First-principles data

F2 on an initially clean (10-10) surface of GaN, coverage 1.01 per nm², reacted: split into 2 × F (on Ga), 1 F-F bond opened by r²SCAN+rVV10 -> shortest bond length between an F atom of the adsorbate and an Ga atom of the surface 1.75 angstrom